Simulation summary

According to revTPSS, Ta3Co3Ge2Si (P-6, no. 174) has a DOS within ~0.2 eV of EF of 0.723 states/eV per atom.

According to GGA-PBE, BaCuSnTe4 (I-4) has an average volume per atom of 34 Å³ per atom.

According to GGA-PBEsol, a two-dimensional crystal of ZrPtS2Te2 (remark: doubtful) has a work function φ of 4.5 eV.

According to r²SCAN, Pr2NiTiO6 (Fm-3m, no. 225) (at 4 GPa) has a magnetic moment per atom of 0.6 μ_B/atom.